{"formula": "first transition state in the aqueous cleavage of the B-O bond of B(OH)2-OSi(OH)3 (a cluster model of borosilicate glass) by OH⁻", "case": "6 further explicit waters, etchant at 1 mol/L, associative path; at this point: B-O forms", "xc": "B3LYP-D4/C-PCM", "length of the B–O bond to the leaving group [Å]": 1.410, "unsigned wavenumber of the imaginary mode [cm⁻¹]": 224, "incipient B–O bond length [Å]": 1.936, "entering group–reaction centre–leaving group angle [°]": 101}